With r²SCAN, we obtain for intermetallic ScTaAg (space group #129) an avg. Bader vol. (Sc) of 11.7 Å^3, an avg. Bader vol. (Ta) of 23.0 Å^3 and an avg. Bader vol. (Ag) of 23.3 Å^3.
With r2SCAN+U, we obtain for the manganese vanadium fluoride MnVF4 (space group #65) a mean Bader charge on manganese atoms of 1.66 e, a mean Bader charge on vanadium atoms of 1.63 e and a mean Bader charge on fluorine atoms of -0.82 e.
Calculations on HfTiFe2 (space group P4/mmm) with r²SCAN yield a (ρλ)_max (worst transport axis) of 28.1 ×10⁻¹⁶ Ω m².
With r2SCAN+rVV10, we obtain for Ti2SbS6 (space group C2/m) a real dielectric function ε1(633 nm) of 5.3 and an imaginary permittivity ε″ at 633 nm of 7.4.
Calculations on intermetallic Mg2Ag4Ga (space group #1) with r²SCAN yield an Ag 4d partial density of states at the Fermi level per eV per Ag atom of 0.039, a Ga 4s partial density of states at the Fermi level per eV per Ga atom of 0.085 and a Ga 4p partial density of states at the Fermi level per eV per Ga atom of 0.53.
With r2SCAN+U+rVV10, we obtain for the copper manganese bromide CuMn2Br6 (space group #72) an energy above the convex hull of 106 meV per atom and a calculated density of 4.05 g/cm3.
Calculations on I2 Nb1 O1 (space group #5) with r2SCAN+rVV10 yield a modulus of rigidity (G) of 20.4 GPa, a Young's modulus E of 49.9 GPa, a negative ratio of transverse to axial strain of 0.22, a calculated density of 5.55 g/cm3, a bulk modulus of elasticity of 23.7 GPa and an elastic anisotropy index Aᵁ of 2.7.
Calculations on intermetallic ZrFe3 (space group #166) with r²SCAN yield a spontaneous magnetization of 1.22 T and a spin polarization ratio at the Fermi level of -15 %.
With r2SCAN+rVV10, we obtain for Yb2CdSb2 (space group Cmc21) an ε2^inter(0.5 eV) of 13, an ε2^inter(0.75 eV) of 13, an ε2^inter(1 eV) of 11, an ε2^inter(1.25 eV) of 10, an ε2^inter(1.5 eV) of 7.6 and an ε2^inter(2 eV) of 5.8.
With r²SCAN, we obtain for Ga2 O8 Si2 Sr1 (space group #14) an energy offset between the first and second valence bands of 0.00 eV.
Calculations on CaLaPd4 (space group F-43m) with r²SCAN yield a plasma frequency of 3.60 eV, an RMS Fermi velocity of 3.84 ×10⁵ m/s and a figure of merit ρ0λ of 15.8 ×10⁻¹⁶ Ω m².
With r2SCAN+rVV10, we obtain for Cs2CdZrS4 (space group Fddd) a density of states effective mass for electrons of 0.46 m_e, a conduction-band effective DOS at 300 K of 7.9e+18 cm^-3, an E_CB2 − E_CB1 of 0.17 eV, a hole effective mass of 3.6 m_e, a density of states effective mass of holes of 11 m_e and a Nv at 300 K of 9.4e+20 cm^-3.
Calculations on C30H28N2O14Zn3 (space group P-1) with r2SCAN+rVV10 yield a [1−10] hole mass of 27 m_e and an effective hole mass 11° away from the [110] direction of 49 m_e.
With r²SCAN, we obtain for the barium silicide BaSi (space group #63) a bare intraband plasma frequency ħω_p of 1.83 eV, a lowest bare plasma energy over all polarisations of 1.43 eV, a lowest plasmon energy of 10.86 eV, an αs (opaque sample) of 62 %, a VLT (10 nm film) of 32 % and a bandwidth of hyperbolic dispersion of 0.00 eV.
Calculations on intermetallic MnCoNi2 (space group #123) with r²SCAN yield a (ρλ)_max (worst transport axis) of 8.71 ×10⁻¹⁶ Ω m² and a current spin polarization of 49 %.
With r2SCAN shifted to the HSE06 gap, we obtain for the sodium manganese chromium sulfide Na3Mn2CrS6 (space group #12) a computed E_onset − Eg of 0.18 eV, a threshold energy for direct absorption of 10 per micrometer of 1.23 eV, an absorption coefficient at 589 nm from direct transitions of 5.9 per μm and a theoretical maximum power conversion efficiency of a 0.5 μm thick solar cell from direct absorption of 24.7 %.
With r2SCAN+rVV10, we obtain for La5Sb2NSe (space group P4/mmm) an ε2^inter(3 eV) of 7.3 and an ε2^inter(5 eV) of 9.3.
With r²SCAN, we obtain for intermetallic HfNiAl4 (space group #63) a dNN(Ni–Al) of 2.30 angstrom, a closest Al–Al contact distance of 2.58 angstrom and a dNN(Hf–Al) of 2.82 angstrom.
Calculations on intermetallic CaLa2Zn8 (space group #71) with r²SCAN yield a 400–700 nm absorption cross section per volume of a sphere in water in the small-particle limit of 20 μm²/μm³ and a 700–1350 nm absorption cross section per volume of a sphere in water in the small-particle limit of 4.8 μm²/μm³.
Calculations on Ti8Rh3Pd (space group P4/mmm) with r²SCAN yield a Vzz at the Pd nucleus of -5.73 ×10²¹ V/m², an EFG asymmetry parameter η at the Pd site of 0.00, an absolute value of the nuclear quadrupole coupling constant of palladium of 91.5 MHz and a maximum palladium nuclear quadrupole resonance (NQR) frequency of 27.4 MHz.
Calculations on As2 O7 Si2 (space group #2) with r2SCAN+rVV10 yield a CBM effective mass of 1.80 m_e.
With r2SCAN+rVV10, we obtain for Br1 Cl1 O1 Rb4 (space group #63) a m*h,a of 0.91 m_e and a mh* along c of 0.94 m_e.
With r2SCAN+rVV10 shifted to the HSE06 gap, we obtain for the rubidium cerium terbium sulfide Rb3CeTb2S6 (space group #12) a refractive index at 589 nm normal to the ab plane of 1.99, a refractive index along the a axis at 589 nm of 2.08 and an index of refraction for b-polarized light (589 nm) of 2.08.
Calculations on Br3 P1 (space group #62) with HSE06 yield a computed band gap Eg of 4.00 eV.